formula, case, method, remark, energy relative to the Pnnm structure [meV/atom]
orthorhombic InS, P21/c symmetry prior to optimization, DFT (PBE), doubtful: it includes the strain energy of another functional's geometry, -0.17